DFT results

Task: estimate the r²SCAN+D3(BJ) result for Br_S (site 1 of 6) in ordered ZnS0.75Se0.25 [No. 8] (1/12 substitution) (remark: doubtful: it includes the strain energy of another functional's geometry).
Answer: substitution energy 2.37 eV

Task: estimate the r2SCAN result for the (100) surface of BaIr2GaSn [P4/nmm] (6.6 Å film).
Answer: density of states within about 0.2 eV of the Fermi level 0.554 states/eV per atom

Q: What does MVS give for NbRbO3 [No. 160] (remark: doubtful)?
A: The hole mass (harmonic mean over directions) is 1.749 m_e.

Task: estimate the PBEsol result for NiAs-type MgSe(11-20) (11.5 Å thin film).
Answer: ionization energy 5.85 eV

Q: What does PET-OMat-S (machine-learned potential) give for Mn_Ir in IrLaCaSr2 [No. 123] (1/6 substitution)?
A: The substitution energy is 2.54 eV.

Task: estimate the PBEsol result for Pd2TeSe6 [No. 162] (remark: doubtful: it relaxed to a cell whose proportions differ from the given one's by over 8%).
Answer: density of states within about 0.2 eV of the Fermi level 0.459 states/eV per atom, shear modulus (Hill average) 28.63 GPa, Young's modulus (Hill average) 76.34 GPa, elastic constant C11 127.7 GPa, elastic constant C12 52.41 GPa and elastic constant C13 65.15 GPa

Q: What does PET-OMAD-S (machine-learned potential) give for RuB [No. 71]?
A: The volume is 10.1 Å³/atom.

Q: What does HSE06 give for the (100) surface of SrSnS2 [Pmn21] (10.4 Å film) (remark: doubtful: it includes the strain energy of another functional's geometry)?
A: The surface energy is 0.56 J/m2.